Calculated properties

- clean Ru(0001) surface, surface Ru atom (bonded to 2 H and 9 Ru; level with the adsorbate-free surface's top heavy atom) beside reacted H2 (split into 2 × H (on Ru)), adsorbed at a surface density of 0.99 × 10¹⁴ per cm²: PBEsol ΔSCF on r2SCAN+rVV10 geometries (remark: other products may be lower) core-level Ru 3d5/2 binding energy (from the Fermi level, calibrated to one measured line) 279.73 eV, core-level Ru 3d5/2 binding-energy shift (relative to the substrate's own line) -0.26 eV